Simulation summary

| compound | space group | system | theory | result | expt. |
|---|---|---|---|---|---|
| orthorhombic Co$_2$FeAl | Cmmm, no. 65 | Cmmm order with 67% unlike pairs | PBEsol | density 7.471 g/cm³; mean distance to the nearest neighbour 2.424 Å; lattice constant a 5.657 Å; lattice constant b 11.28 Å; lattice constant c 5.591 Å | - |
| body-centered cubic tantalum metal | - | - | PBEsol | density 16.97 g/cm³; mean distance to the nearest neighbour 2.844 Å; lattice constant a 3.284 Å; mean distance from the Ta site to its 8 nearest neighbours 2.844 Å | density 16.6 g/cm³ (cubic), a = 3.306 Å (bcc, 293 K) |